Computed values

Si(100)-(2×1), with one I on each dimer atom, etch step (*Si)2(*SiI)SiI + I2(g) → (*Si)(*SiI)SiI2 + *SiI (I2 breaking the Si-Si back bond), 1.18 nm² cell
functional: transition-state theory on RPBE//r²SCAN+rVV10
remark: r2SCAN+rVV10 missed its lab check on barriers; a higher saddle may lie on the way; a lower path may exist; includes the strain of a crowded layer
base-10 logarithm of the reaction rate in s⁻¹ per unoccupied site, starting from the gaseous reactant at 1 Torr and 25 °C: -66.8
base-10 logarithm of the reaction rate in s⁻¹ per unoccupied site, starting from the gaseous reactant at 1 Torr and 250 °C: -37.6
base-10 logarithm of the reaction rate in s⁻¹ per unoccupied site, starting from the gaseous reactant at 1 Torr and 600 °C: -21.9

amorphous SiO2 with 4.1 F per nm², ligand transfer F* + AlCl(CH3)2 → Cl* + AlF(CH3)2, which hands Cl to a top Si atom (originally bonded to 3 O and 1 F), 1.45 nm² cell
functional: transition-state theory on r²SCAN+rVV10
remark: this method missed its lab check on barriers; a higher saddle may lie on the way; one patch of a glass that a learned potential made; the products lie above the transition state
log10 of the rate per vacant site in s⁻¹ for barrier crossing from the gas phase, 1 Torr and 150 °C: -3.6
log10 of the rate per vacant site in s⁻¹ for barrier crossing from the gas phase, 1 Torr and 250 °C: -2.9
log10 of the rate per vacant site in s⁻¹ for barrier crossing from the gas phase, 1 Torr and 350 °C: -2.4
log10 of the unimolecular rate constant in s⁻¹ at 150 °C, adsorbed state to transition state: -0.4
log10 of the unimolecular rate constant in s⁻¹ at 250 °C, adsorbed state to transition state: 2.0
log10 of the unimolecular rate constant in s⁻¹ at 350 °C, adsorbed state to transition state: 3.6